Calculated properties

1. Nb6Pd3Au (space group Amm2): DFT-r2SCAN volume 17.0 Å3/atom
2. Pt6ScZn (space group P4/mmm, tetragonal): DFT-r2SCAN volume 15.2 Å3/atom